## a-Hf$_2$Si$_2$O$_5$N$_2$, reaction Hf-N + HF → Hf-F + H-N of one molecule with one Hf-N bond, final state of the reaction at one representative bond, initial d(Hf–N) = 2.21 Å, attacked Hf bound to 5 O + 1 N, leaving N to 1 Si + 3 Hf, initial angles to the bond at N = 99°, 104°, 120°
r²SCAN+rVV10 results
remark: a learned potential made the glass; other bonds change too; the molecule splits at another bond first; the attacked bond doesn't fully break
distance between the attacked Hf and the leaving N: 2.28 Å
internuclear distance r between the attacked hafnium and the fluorine of the attacking molecule: 2.07 Å
internuclear distance r from the transferred H to the F of the attacking molecule: 2.23 Å
distance d(N–H) between the leaving and transferred atoms: 1.05 Å